DFT results

formula; system; functional; remark; ¹⁷O C_Q [MHz]; η_Q
amorphous InGaZnO4; "O atom (bonded to 1 In and 3 Zn; 2.70 Å from the defect) at an O vacancy holding one H (charge -1; as H on metal; the missing O was bonded to 2 Ga and 1 Zn; nearest metals Ga at 1.9 Å, Zn at 2.1 Å, Ga at 2.7 Å, Ga at 3.1 Å and Zn at 3.4 Å)"; r2SCAN; "such values missed their lab check; a learned potential made the glass; it may ionize in a larger cell; metals trap two of the electrons, and in HSE06 such forms are almost never as stable as charge +1"; -2.53; 0.30